Computed values

AgTeO3 (P21/m) by DFT (PBEsol) (remark: doubtful) -> hole mass (harmonic mean over directions) 2.221 m_e
W2SnS5Te (Cm) by r2SCAN+rVV10 (remark: doubtful: it includes the strain energy of another functional's geometry) -> formation energy -0.50 eV/atom
C4HN5 (P21/c), at 2 GPa by HSE06+D3(BJ) -> calculated smallest direct gap 4.941 eV
C14H18Ag2Cl4N2 (C2/m), +3% biaxial strain in the (001) plane, other dimensions held by HISS -> calculated smallest direct gap 2.031 eV, hole mass (harmonic mean over directions) 4.061 m_e
InPd2Pt3 (Fddd), under an applied pressure of 10 GPa by DFT (r2SCAN) -> density of states within about 0.4 eV of the Fermi level 0.757 states/eV per atom
SnInCu6 (P-6m2) by hybrid DFT (HSE06) -> volume 14.3 Å³/atom
In2Fe5Si (Fmmm) by PET-OMat-S (machine-learned potential) (remark: not the ground state) -> elastic Debye temperature 329.2 K
Ba2MgZnAs4 (I-4m2) by PET-MAD-S 1.6 (machine-learned potential) -> volume 25.8 Å³/atom